DFT results

hybrid DFT (HSE06) gives Re_Si in 4H-CSi in P63mc, hexagonal (hexagonal Si site, spin moment 1 μB in charge state 0 and 0 μB in charge state -1) a transition level above valence band (0/-1) of 2.64 eV and a transition level below conduction band (0/-1) of 0.50 eV.
HSE06-D3(BJ)//r²SCAN+rVV10 predicts that the reaction O-[C4H12NSi]* + HfCpCl3 → O-Hf(C5H5)Cl2* + [C4H12NSi]Cl (HfCpCl3 = trichloro(cyclopentadienyl)hafnium) at a full inhibitor layer of bis(dimethylamino)dimethylsilane (bound by SiMe2(NMe2)2 + H* → SiC4H12N* + C2H7N; 1.7 per nm²), less one molecule per cell, on amorphous HfO2 with 6.7 OH/nm² (cell footprint 1.19 nm²) (remark: not checked against measurements; one patch of a glass that a learned potential made) has a transition-state energy (relative to the separated reactants) of 0.99 eV, an activation barrier (from the adsorbed state) of 2.63 eV, a reaction energy (from the separated reactants to the adsorbed products) of -0.73 eV and a reaction energy (from the separated reactants to the separated products) of 0.26 eV.
ωB97M-V//ωB97X-D3(BJ) gives the gas-phase dissociation SiCl2(OSiMe3) → SiCl(OSiMe3) + Cl (remark: not checked against measurements) a bond dissociation energy at 0 K of 2.65 eV.
r²SCAN on r²SCAN+rVV10 geometries gives a Si atom (in ClH2Si; bonded to 2 H and Cl, and to N of the surface) of reacted SiH2Cl2 (split into ClH4NSi (with NH2 from the slab, with no bond to the surface) and Cl (on Si)) on NH2/H-terminated Si(100)-(2×1) (one of each per dimer, all NH2 on the same side of the dimer row) (surface coverage 0.85 nm⁻²) (remark: other products may be lower) a Bader charge of Si (ground state) of 2.80 e, a Bader charge of Si (with the core hole, counting its charge) of 2.26 e and an adsorbate's gain of Bader electrons with the core hole (which overstates the charge transfer) of 0.35.
unimolecular rate theory on r²SCAN-D4//PBE0-D3(BJ) predicts that gaseous PtCl2 (10 Pa in 100 Pa of N2) (remark: the same calculation in ωB97M-V missed its lab check on main-group rates; spin-orbit coupling is treated only roughly; the program warned about an electronic state) has a log10 of an upper bound on the total one-step unimolecular decomposition rate in s⁻¹ (100 °C) of -41.3, a log10 of an upper bound on the total one-step unimolecular decomposition rate in s⁻¹ (200 °C) of -30.3, a log10 of an upper bound on the total one-step unimolecular decomposition rate in s⁻¹ (300 °C) of -23.2 and a log10 of an upper bound on the total one-step unimolecular decomposition rate in s⁻¹ (400 °C) of -18.3.
r²SCAN-D4//ωB97X-D3(BJ) predicts that gaseous Mo(NtBu)(OH)⁻ (triplet, anion of: (tert-butylimido)(hydroxo)molybdenum) (remark: the singlet is spin-contaminated, so the true gap is probably about twice this) has an electronic energy of the singlet relative to the triplet of 0.06 eV.
B2GP-PLYP-D3(BJ)//ωB97X-D3(BJ) gives the gas-phase dissociative ionization e⁻ + Mo(NMe2)4 → Mo(NMe2)3⁺ + NMe2 + 2 e⁻ (remark: not checked against measurements; a ground state's spin is unsure) a thermochemical threshold energy at 0 K of 8.64 eV.
DFT (r2SCAN) predicts that an O atom (bonded to 2 In, 1 Ga and 1 Zn; 3.52 Å from the defect) at an O vacancy (charge 0; the missing O was bonded to 2 In, 1 Ga and 1 Zn; nearest metals Zn at 1.8 Å, In at 1.9 Å, In at 2.7 Å, Ga at 3.3 Å and Ga at 3.5 Å) in InGaZnO4 (amorphous, quench rate = 270 K/ps) (remark: not checked against measurements; a learned potential made the glass; includes a lasting rearrangement of the glass; with the core hole its sign may differ) has an initial-state O 1s binding-energy shift (relative to its element's mean in the defect-free film) of 0.22 eV and an initial-state O 1s binding-energy shift (relative to the same atom without the defect) of -0.42 eV.
r²SCAN+rVV10 predicts that one HF molecule on free-standing graphene with a six-atom hole (one ring) whose 6 rim atoms are replaced by N (remark: r2SCAN+rVV10 missed its lab check on the few such cases measured; only a gas that has settled in a well meets a barrier) has an energy relative to the free gas (at the transition state for passing through) of -0.181 eV.
harmonic transition-state theory on RPBE//rev-vdW-DF2 predicts that the reaction SiCl3CH3* → SiCl2CH3* + Cl* on Si-terminated ZrSi2(021) (axes c < a < b) (remark: DFT didn't follow the whole path; the reactant is unbound in this method, so this means little) has a log10 of the forward rate constant in s⁻¹ (200 °C) of 3.5, a log10 of the forward rate constant in s⁻¹ (300 °C) of 5.0 and a log10 of the forward rate constant in s⁻¹ (400 °C) of 6.0.
RPBE predicts that Ru on Si's site in CoSi in P213 (remark: not checked against measurements; it's magnetic in only some functionals) has a formation energy relative to that of Ru's most stable site (extreme Co-rich limit, where a native defect costs no energy) of 0.76 eV, a formation energy relative to that of Ru's most stable site (extreme Si-rich limit, where a native defect costs no energy) of 4.21 eV and a formation energy relative to that of Ru's most stable site (chemical potentials midway between their two extremes) of 2.49 eV.
BEEF-vdW on rev-vdW-DF2 geometries gives an ordered monolayer of the thiol C18H38S (R-SH → RS* + ½ H2, R = octadecyl) on clean molybdenum (110) surface (4.77 × 10¹⁴ molecules/cm², 1 per cell) (remark: this kind of calculation missed its lab check; such changes were mostly too negative) a change in work function on coating of -1.79 eV.
hybrid DFT (HSE06) gives Al_i in BN in F-43m, cubic (using elemental reference phases for the atomic chemical potentials) (remark: a lower state may be missing; the guest may have taken a host atom's site; not checked against measurements) a formation energy with Fermi level in mid gap of 11.81 eV, a most stable charge with Fermi level in mid gap of 1 e, a formation energy with Fermi level at valence band top (charge +3) of 4.98 eV, a formation energy with Fermi level at valence band top (charge +1) of 8.92 eV and a formation energy with Fermi level at valence band top (charge 0) of 12.47 eV.
ωB97M-V//ωB97X-D3(BJ) gives the gas-phase dissociation SiMe(OH)2 → SiMe(OH) + OH (remark: not checked against measurements) a bond dissociation energy at 0 K of 3.77 eV.
optB88-vdW//rev-vdW-DF2 gives the surface reaction Al(acac)Cl2(ads) → AlCl2(ads) + acac(ads) on RhAl(110) with Al/Rh termination (acac: acetylacetonate) (remark: this method puts whole depositions too far uphill) a reaction energy (each species adsorbed separately) of 0.78 eV.
r²SCAN+rVV10//rev-vdW-DF2 gives surface-bound NO on the Ni-terminated (100) plane of delta-phase Ni2Si (unit-cell axes b < a < c) (1.05 nm² of surface per periodic cell) (remark: not checked against measurements) a mean adsorption energy per adsorbate (negative if bound) (1.0 per nm²) of -2.19 eV, a mean adsorption energy per adsorbate (negative if bound) (3.8 per nm²) of -2.24 eV, a mean adsorption energy per adsorbate (negative if bound) (4.8 per nm²) of -2.10 eV, a mean adsorption energy per adsorbate (negative if bound) (5.7 per nm²) of -1.99 eV, a mean adsorption energy per adsorbate (negative if bound) (7.6 per nm²) of -1.86 eV and a mean adsorption energy per adsorbate (negative if bound) (9.6 per nm²) of -1.73 eV.